TiMg7H16 [#225] by HSE06 (remark: doubtful) -> spin polarisation of the electronic states near the Fermi level -57.00 %
ordered Ta0.25Nb0.75Ru [#139] by optB88-vdW -> electronic DOS in a window of about ±0.4 eV centered on the Fermi energy 1.124 states/eV per atom